{"formula": "hafnium(IV) oxide", "sg": "No. 29", "case": "C(O) center, charge +2, at a 4-fold site of O, C1 symmetry, local vibrational mode: the highest of 2, mainly a stretch of O-C", "xc": "r²SCAN", "mode kinetic energy fraction on the defect C": 0.59, "normalized kinetic energy distribution (KED) weight in the mode for a neighboring O atom 1.48 Å away from the defect's C": 0.32, "normalized kinetic energy distribution (KED) weight in the mode for a neighboring O atom 1.51 Å away from the defect's C": 0.04}
{"formula": "gaseous BMe2(hfac)", "case": "name: (hexafluoroacetylacetonato)dimethylborane", "xc": "binary-encounter-Bethe (BEB) theory on Hartree-Fock orbitals with an ωB97M-V threshold", "remark": "this method missed its lab check", "total electron-impact ionization cross section at the peak [Å²]": 21.6}
{"formula": "Mo", "sg": "Im-3m", "case": "Al-Cl pair (Al on Mo's site and Cl on Mo's site), 108-site supercell", "xc": "PBEsol on rescaled r2SCAN geometries", "remark": "not checked against measurements; may not be converged with the k-mesh; only an order of magnitude, with no vibrational entropy", "equilibrium log₁₀[c_pair/(c_1 c_2)] in dilute solution at 100 °C (c_1 and c_2 for unpaired atoms, all concentrations per host atom)": 1.1, "equilibrium log₁₀[c_pair/(c_1 c_2)] in dilute solution at 400 °C (c_1 and c_2 for unpaired atoms, all concentrations per host atom)": 0.9}
{"formula": "the reaction CHCHC(CC)CC* → CCHC(CC)CC* + H* on Al/Ru-terminated RuAl(110)", "xc": "RPBE//rev-vdW-DF2", "activation barrier relative to the adsorbed reactant [eV]": 0.34}
{"formula": "the reaction Si3H8* → SiH3SiH2SiH2* + H* on Si-terminated Mo3Si(110) precovered with 8.9 Cl per nm²", "case": "1.35 nm² cell", "xc": "r2SCAN+rVV10//rev-vdW-DF2", "remark": "the same calculation in rev-vdW-DF2 missed its lab check on clean surfaces' barriers; the barrier may be too high, as the path starts above the reactants' lowest state; the saddle has no imaginary mode on a rigid slab; the layer rearranges into a higher form than its reference, and a lower one may exist; the barrier may be too low, as DFT didn't follow the whole path; it binds differently on the clean surface", "change in transition-state energy from the clean surface, with both energies relative to the gas [eV]": 3.26}
{"formula": "a regular Si-N bond near the interface of Si3N4 on Si(001)", "case": "1.8 Å into the amorphous Si3N4 from interface 1, total charge 0, reaction: among the atoms of Si-N + H2, a step that breaks H-H and forms Si-H, Si-H and N-H", "xc": "r2SCAN+rVV10", "remark": "one path at one site in one model; a more direct path may be much lower; not checked against measurements", "transition-state energy relative to the isolated neutral site and gas-phase H2 [eV]": 1.74}
{"formula": "amorphous oxide with a metal composition of In:Ga:Zn = 2:1:3", "case": "O atom (bonded to 1 Ga and 3 Zn; 3.25 Å from the defect) at an O vacancy holding one H (charge +1; as H on metal; the missing O was bonded to 3 In; nearest metals In at 2.1 Å, In at 2.2 Å, In at 2.6 Å, Ga at 2.7 Å and Ga at 3.2 Å)", "xc": "r²SCAN", "remark": "not checked against measurements; a learned potential made the glass; without the cell's charged background, about 0.2 eV higher per unit of positive charge; with the core hole its sign may differ", "O 1s XPS binding energy shift (initial-state approximation) referenced to the mean of all O sites in the defect-free film [eV]": 0.08, "O 1s binding energy shift in the initial-state approximation, relative to the same atom without the defect [eV]": 0.12}
{"formula": "α-aluminum(III) oxide", "sg": "No. 167", "case": "Ta(Al) center, total magnetic moment 1 μB for q = -3 and 0 μB for q = -4, metastable configuration at q = -4", "xc": "HSE", "remark": "one charge is never the lowest (negative U); such values missed their lab check", "PL band width W(0 K) for hole capture by the -4 state [eV]": 0.65}
{"formula": "an O vacancy with added H and F near the interface of SiO2 on Si0.75Ge0.25(001) strained to Si", "case": "0.3 Å into the Si0.75Ge0.25 from interface 1", "xc": "HISS", "remark": "one site in one model; not checked against measurements", "H + F binding energy vs. free atoms, positive when bound, at fixed charge state 0 [eV]": 7.62, "binding energy (positive if bound) relative to a free H atom and a free F atom (Fermi level at the VBM of Si0.75Ge0.25) [eV]": 7.62, "binding energy (positive if bound) relative to a free H atom and a free F atom (Fermi level at mid-gap of Si0.75Ge0.25) [eV]": 7.62, "binding energy (positive if bound) relative to a free H atom and a free F atom (Fermi level at the CBM of Si0.75Ge0.25) [eV]": 7.62}
{"formula": "hydroxylated m-ZrO2(-111) at a bridging OH coverage of 4.5 nm⁻²", "case": "O atom (bonded to C, and to Zr of the surface) of intact adsorbed MeCHO, surface coverage 0.75 nm⁻²", "xc": "HSE06 ΔSCF on r2SCAN+rVV10 geometries", "remark": "not checked against measurements; a bond of the surface opens", "core-level O 1s binding-energy shift (relative to O bonded to C in gaseous MeCHO) [eV]": -3.04}
{"formula": "zinc-blende ZnS", "sg": "F-43m", "case": "S on Zn's site, in its lowest form at each charge", "xc": "HSE", "remark": "not checked against measurements", "minimum principal component of the elastic dipole tensor for q = 0 (positive = expansive) [eV]": -0.8, "middle principal value of the elastic dipole tensor P_ij at q = 0 (positive = expands the crystal) [eV]": 7.3, "P_1 in the 0 charge state (elastic dipole principal values ordered P_1 ≥ P_2 ≥ P_3, positive for dilatation of the crystal) [eV]": 8.1}
{"formula": "amorphous oxide of In and Zn in the atomic ratio 1:3", "case": "O atom (bonded to 1 In and 3 Zn; 3.05 Å from the defect) at an O vacancy (charge +2; the missing O was bonded to 1 In and 3 Zn; nearest metals Zn at 2.3 Å, Zn at 2.3 Å, Zn at 2.5 Å, In at 2.5 Å and Zn at 3.1 Å)", "xc": "r²SCAN", "remark": "such values missed their lab check; a learned potential made the glass; includes a lasting rearrangement of the glass", "¹⁷O quadrupole coupling constant (C_Q) [MHz]": -0.49, "quadrupolar asymmetry parameter η_Q": 0.45}
{"formula": "the first intermediate in the aqueous cleavage of the Si-Si bond of SiH(SiH3)F-SiH3 (a cluster model of silicon) by NH2O⁻", "case": "3 further explicit waters, etchant at 1 mol/L, associative path; at this point: adduct", "xc": "ωB97M-V/SMD//B3LYP-D4", "Wiberg bond index of the Si–Si bond to the leaving group": 0.93, "partial charge on the central Si from IAO population analysis [e]": 0.77, "charge of the departing Si atom in the intrinsic atomic orbital basis [e]": 0.33, "Wiberg index of the Si–O bond just formed": 0.47}
{"formula": "interstitial Sr atom in porous organosilicate glass (SiCOH) with two methyls per three Si atoms", "case": "in charge state +2, E_F = (E_VBM + E_CBM)/2, averaged over the most favourable site per cell", "xc": "r2SCAN+rVV10 on r2SCAN geometries", "remark": "not checked against measurements; the glass is a bond-switching model", "incorporation energy with respect to bulk Sr [eV]": -1.23, "solution energy referenced to the isolated Sr atom [eV]": -3.21}
{"formula": "amorphous-Al2O3/bixbyite-In2O3(001) stack", "case": "O vacancy (charge +2; 1.9 Å into the amorphous Al2O3 from the interface; nearest its centre are O at 1.9 Å, Al at 1.9 Å and O at 2.1 Å) in a stack", "xc": "PBEsol on HSE06 geometries", "remark": "atoms' shifts narrowly missed their lab check; one small model of the interface; includes a wider rearrangement of the stack", "defect-induced O 1s BE shift in the initial-state approximation (one atom, 1.9 Å from the defect center) [eV]": 0.93, "defect-induced Al 2p BE shift in the initial-state approximation (one atom, 1.9 Å from the defect center) [eV]": 0.49, "defect-induced O 1s BE shift in the initial-state approximation (one atom, 2.1 Å from the defect center) [eV]": 0.59, "defect-induced Al 2p BE shift in the initial-state approximation (one atom, 2.5 Å from the defect center) [eV]": 0.52, "defect-induced initial-state O 1s binding-energy shift for one atom 2.7 Å from the defect center (lower-valued of 2 site types at that distance) [eV]": 0.20, "defect-induced initial-state O 1s binding-energy shift for one atom 2.7 Å from the defect center (higher-valued of 2 site types at that distance) [eV]": 0.67}
{"formula": "β-carborundum", "case": "Cu(Si) center, charge state -1, 2 unpaired electrons, free-carrier scattering neglected", "xc": "r2SCAN + T-matrix and Boltzmann transport", "remark": "this method missed its lab check on dopants that give free carriers; the defect's scattering is probably a little low; leaves out scattering by the defect's spin or reorientation; may not be converged in the phonon mesh; rough, as it's largely extrapolated to long waves; rough, as its electronic state depends on the k-points; sensitive to a small gap between the defect's levels", "phonon thermal conductivity at room temperature and a defect density of 1 × 10²¹ cm⁻³ [W m-1 K-1]": 38.5}
{"formula": "the gas-phase insertion ScCp2Cl + SiH2 → Sc(SiH2Cl)Cp2", "xc": "ωB97X-D3(BJ)", "remark": "the bond is only partly broken in the product", "distance in the product between the formerly bonded Sc and Cl atoms [angstrom]": 2.62, "Mayer bond order between the formerly bonded Sc and Cl atoms in the product": 0.47, "length of the new scandium–silicon bond in the reaction product [angstrom]": 2.63, "MBO(Sc–Si) for the new bond in the product": 0.70, "length of the new silicon–chlorine bond in the reaction product [angstrom]": 2.22, "MBO(Si–Cl) for the new bond in the product": 0.75}
{"formula": "amorphous oxide of Ga and Zn in the atomic ratio 1:1", "case": "Ga atom (bonded to 5 O; 3.98 Å from the defect) at an O vacancy (charge 0; the missing O was bonded to 1 Ga and 3 Zn; nearest metals Zn at 1.5 Å, Zn at 1.6 Å, Zn at 1.9 Å, Ga at 1.9 Å and Zn at 3.7 Å)", "xc": "r²SCAN", "remark": "not checked against measurements; a learned potential made the glass; with the core hole its sign may differ", "Ga 1s XPS binding energy shift (initial-state approximation) referenced to the mean of all Ga sites in the defect-free film [eV]": -0.28, "Ga 1s binding energy shift in the initial-state approximation, relative to the same atom without the defect [eV]": 0.06}
{"formula": "H-terminated Si(001)-(2×1) except at the reaction site", "case": "reaction PHC(CH3)3* → PH2* + CH2C(CH3)2(g) (β-hydride elimination; the group's β H atom goes to the P atom that bore the alkyl) at the two atoms of one dimer (Si-PHC(CH3)3 and Si-H), 2.36 nm² surface cell", "xc": "ωB97M-V//r2SCAN+rVV10", "remark": "not checked against measurements; a lower path may exist; a structure isn't fully relaxed", "energy barrier [eV]": 3.07, "activation energy of the reverse reaction starting from the adsorbed products [eV]": 2.18}
{"formula": "cubic boron monoarsenide", "sg": "No. 216", "case": "V(B)-H(i) complex, charge -2, nearly C3v symmetry, local vibrational mode: the only one, mainly a stretch of As-H", "xc": "PBEsol at r2SCAN's lattice", "remark": "the structure may be metastable in r2SCAN; may depend on the cell's size and k-points", "harm. freq. [cm⁻¹]": 1823}
{"formula": "amorphous oxide of In and Zn in the atomic ratio 2:1", "case": "O atom (bonded to 2 In and 2 Zn; 3.06 Å from the defect) at interstitial H (charge +1; as a hydroxyl; nearest metals Zn at 2.4 Å, In at 2.6 Å, Zn at 2.8 Å, In at 2.9 Å and In at 2.9 Å)", "xc": "HSE06 on r2SCAN geometries", "remark": "such values missed their lab check; a learned potential made the glass", "¹⁷O quadrupole coupling constant (C_Q) [MHz]": -1.38}
{"formula": "bare NiAl(110) surface", "case": "C atom (in a molecule with no bond to the surface; bonded to 3 H and N; C-N 1.44 Å; one of 8 alike) of intact adsorbed Ta(NMe2)5, surface coverage 1.08 nm⁻²", "xc": "r2SCAN ΔSCF on r2SCAN+rVV10 geometries", "remark": "its lab check passed, but had no case like this", "binding energy of the C 1s photoemission line (zero at the Fermi level, calibrated using one measured line) [eV]": 284.75}
{"formula": "amorphous oxide with a metal composition of In:Ga:Zn = 1:3:6", "case": "Zn atom (bonded to 4 O at 1.92 to 2.07 Å), no defects, quench #7", "xc": "LAK on r2SCAN geometries", "remark": "such values missed their lab check; a learned potential made the glass", "⁶⁷Zn quadrupole coupling constant (C_Q) [MHz]": 25.4}
{"formula": "alpha-cristobalite SiO2 (101) surface carrying 4.9 × 10¹⁴ single silanols/cm²", "case": "band of the bend of OH bonded to Si (the lower in wavenumber of 2 such; one mode per cell) at the reacting site after the step O-SiMe3* + SiH(NMe2)3 → O-SiH(NMe2)2* + SiMe3(NMe2) (earlier: SiMe3(NMe2) binds at O-H and loses NMe2 as HNMe2), cell area 1.6 nm²", "xc": "r2SCAN+rVV10", "remark": "not checked against measurements; the product may have lower forms", "infrared intensity per cell for polarization perpendicular to the surface [km/mol]": 27}